Calculated properties

Crystal, Symmetry, Theory, Remark, E_f [eV atom⁻¹]
orthorhombic CoNiInSb, "Pmma, #51", r2SCAN, doubtful: it includes the strain energy of another functional's geometry, -0.04
cubic IrSn, "Pm-3m, #221", PBEsol, -, 0.07
tetragonal GdZn2SiGe, "P4/mmm, #123", r2SCAN, doubtful: it includes the strain energy of another functional's geometry, -0.38
tetragonal Sr2RuMnO6, "P4/mbm, #127", mBEEF, doubtful: it includes the strain energy of another functional's geometry, -2.32